First-principles data

cluster of 3 Cu atoms on the bare NiAl(110) surface, most stable horizontal arrangement | r2SCAN+rVV10 | shortest Cu-Cu distance within the cluster: 2.49 Å | shortest distance to a surface Ni atom: 2.33 Å | net Bader charge on the cluster: -0.92 e | net Hirshfeld spin moment on the cluster: 0.0 μB | adhesion energy against the free cluster frozen in this shape (positive if bound): 7.09 eV
Cu2 cluster on H-terminated Si(110) (one H per top Si atom), most stable horizontal arrangement | r2SCAN+rVV10 | shortest Cu-Cu distance within the cluster: 2.22 Å | shortest distance to a surface H atom: 1.62 Å | net Bader charge on the cluster: 0.00 e | net Hirshfeld spin moment on the cluster: 0.0 μB | adhesion energy against the free cluster frozen in this shape (positive if bound): 1.85 eV
3-atom Cu cluster on Ru(0001), with a full layer of H in fcc hollows, most stable horizontal arrangement | r2SCAN+rVV10 | shortest Cu-Cu distance within the cluster: 2.40 Å | shortest distance to a surface H atom: 1.86 Å | net Bader charge on the cluster: 0.64 e | net Hirshfeld spin moment on the cluster: 0.0 μB | adhesion energy against the free cluster frozen in this shape (positive if bound): 5.91 eV
2-atom Cu cluster on bare NiSi(010), in the setting Pnma, whose b is the shortest axis, putative ground state, reactive adsorption included | r2SCAN+rVV10 (remark: may include a change of the surface itself; it reacts with the surface, and a lower structure may well be missing; the thin slab distorts; the surface is metastable, as it has a lower form) | shortest Cu-Cu distance within the cluster: 2.75 Å | shortest distance to a surface Si atom: 2.27 Å | net Bader charge on the cluster: -0.07 e | net Hirshfeld spin moment on the cluster: 0.0 μB | adhesion energy against the free cluster frozen in this shape (positive if bound): 6.97 eV
6-atom Cu cluster on bare Si0.5Ge0.5(100), with buckled dimers (p(2×2)), most stable horizontal arrangement | r2SCAN+rVV10 | shortest Cu-Cu distance within the cluster: 2.37 Å | shortest distance to a surface Si atom: 2.30 Å | net Bader charge on the cluster: 0.06 e | net Hirshfeld spin moment on the cluster: 0.0 μB | adhesion energy against the free cluster frozen in this shape (positive if bound): 10.93 eV
cluster of 2 Cu atoms on the bare MgO(100) surface, lowest in energy among the heaped or upright isomers | r2SCAN+rVV10 | shortest Cu-Cu distance within the cluster: 2.19 Å | shortest distance to a surface O atom: 1.89 Å | net Bader charge on the cluster: -0.17 e | net Hirshfeld spin moment on the cluster: 0.0 μB | adhesion energy against the free cluster frozen in this shape (positive if bound): 1.81 eV
cluster of 6 Cu atoms on the bare GaAs(110) surface, lowest in energy among the heaped or upright isomers | r2SCAN+rVV10 (remark: an atom lies within the surface) | shortest Cu-Cu distance within the cluster: 2.44 Å | shortest distance to a surface Ga atom: 2.35 Å | net Bader charge on the cluster: 0.62 e | net Hirshfeld spin moment on the cluster: 0.0 μB | adhesion energy against the free cluster frozen in this shape (positive if bound): 10.85 eV
a 4-atom Cu cluster on monolayer MoSe2, lowest heaped or upright form | r2SCAN+rVV10 | shortest Cu-Cu distance within the cluster: 2.25 Å | shortest distance to a surface Se atom: 2.27 Å | net Bader charge on the cluster: 0.34 e | net Hirshfeld spin moment on the cluster: 0.0 μB | adhesion energy against the free cluster frozen in this shape (positive if bound): 2.59 eV
copper cluster (n = 4) on a monolayer MoTe2 support, lowest in energy among the heaped or upright isomers | r2SCAN+rVV10 | shortest Cu-Cu distance within the cluster: 2.28 Å | shortest distance to a surface Te atom: 2.54 Å | net Bader charge on the cluster: 0.17 e | net Hirshfeld spin moment on the cluster: 0.0 μB | adhesion energy against the free cluster frozen in this shape (positive if bound): 2.96 eV
copper cluster (n = 4) on a monolayer MoS2 support, lowest in energy among the heaped or upright isomers | r2SCAN+rVV10 | shortest Cu-Cu distance within the cluster: 2.25 Å | shortest distance to a surface S atom: 2.12 Å | net Bader charge on the cluster: 0.53 e | net Hirshfeld spin moment on the cluster: 0.0 μB | adhesion energy against the free cluster frozen in this shape (positive if bound): 2.94 eV
adsorbed Cu cluster of size n = 3 on Al(111), lowest in energy among the heaped or upright isomers | r2SCAN+rVV10 | shortest Cu-Cu distance within the cluster: 2.31 Å | shortest distance to a surface Al atom: 2.40 Å | net Hirshfeld spin moment on the cluster: 0.0 μB | adhesion energy against the free cluster frozen in this shape (positive if bound): 5.27 eV
cluster of 2 Cu atoms on the bare InP(110) surface, most stable horizontal arrangement | r2SCAN+rVV10 | shortest Cu-Cu distance within the cluster: 2.33 Å | shortest distance to a surface P atom: 2.21 Å | net Bader charge on the cluster: 0.20 e | net Hirshfeld spin moment on the cluster: 0.0 μB | adhesion energy against the free cluster frozen in this shape (positive if bound): 4.23 eV
6-atom Cu nanocluster on W(110) with O occupying threefold hollows in a (2×1) superstructure at 50% of a monolayer, lowest in energy among the heaped or upright isomers | r2SCAN+rVV10 | shortest Cu-Cu distance within the cluster: 2.32 Å | shortest distance to a surface O atom: 1.92 Å | net Bader charge on the cluster: 0.40 e | net Hirshfeld spin moment on the cluster: 0.0 μB | adhesion energy against the free cluster frozen in this shape (positive if bound): 8.63 eV
a 5-atom Cu cluster on α-cristobalite SiO2(101) with 4.9 NH2 per nm², lowest flat-lying form | r2SCAN+rVV10 (remark: may include a change of the surface itself; the surface is metastable, as it has a lower form; the flat form isn't level) | shortest Cu-Cu distance within the cluster: 2.29 Å | shortest distance to a surface N atom: 2.01 Å | net Bader charge on the cluster: -0.09 e | net Hirshfeld spin moment on the cluster: 0.9 μB | adhesion energy against the free cluster frozen in this shape (positive if bound): 2.24 eV
Cu_2 on clean α-Al2O3(0001), most stable horizontal arrangement | r2SCAN+rVV10 (remark: the flat form isn't level) | shortest Cu-Cu distance within the cluster: 2.26 Å | shortest distance to a surface O atom: 1.98 Å | net Bader charge on the cluster: -0.01 e | net Hirshfeld spin moment on the cluster: 0.0 μB | adhesion energy against the free cluster frozen in this shape (positive if bound): 2.51 eV
a 4-atom Cu cluster on 4H-SiC(0001), with one H on each top Si atom, lowest flat-lying form | r2SCAN+rVV10 | shortest Cu-Cu distance within the cluster: 2.21 Å | shortest distance to a surface H atom: 1.55 Å | net Bader charge on the cluster: -0.02 e | net Hirshfeld spin moment on the cluster: 0.0 μB | adhesion energy against the free cluster frozen in this shape (positive if bound): 1.53 eV